the reaction SnCl2(OH)(g) + e⁻ → SnCl(OH)⁺(g) + Cl⁻(g) + e⁻ was studied in ωB97M-V//ωB97X-D3(BJ) (remark: not checked against measurements), where its thermodynamic energy threshold E_thr at 0 K equals 7.96 eV.